DFT results

transition-state theory on rev-vdW-DF2//r2SCAN+rVV10 predicts that the reaction H(g) + CH3* → CH4(g) (abstraction by a radical) at a surface C atom on otherwise H-covered 4H-SiC(000-1) (a neighbouring C bears H, 0.98 nm² cell) (remark: r2SCAN+rVV10 missed its lab check on barriers) has a log10 reaction rate (s⁻¹ per free site, from the gas, 1 Torr, 1100 °C) of 2.2, a log10 reaction rate (s⁻¹ per free site, from the gas, 1 Torr, 1350 °C) of 2.7 and a log10 reaction rate (s⁻¹ per free site, from the gas, 1 Torr, 1600 °C) of 3.1.
transition-state theory on r2SCAN+rVV10 (no better than guessing on published processes) gives the initial uptake of (cyclopentadienyl)trimethoxohafnium after the inhibitor acetic acid (100 Pa; a layer with a one-molecule gap in each cell wherever it stays) on bare W(110) versus amorphous SiO2 with 4.1 OH per nm² (precursor at 10 Pa) (remark: this method missed its lab check on sticking probabilities; first steps on ideal surfaces, not a film's selectivity; one patch of a glass that a learned potential made; the slab has a lower form; this approach missed its lab check on selectivity; uptake on SiO2 may be too low; uptake on W(110) may be too low) a decadic logarithm of the uptake rate ratio r(W(110))/r(SiO2) at 150 °C of -22.5 and a decadic logarithm of the uptake rate ratio r(W(110))/r(SiO2) at 250 °C of -18.7.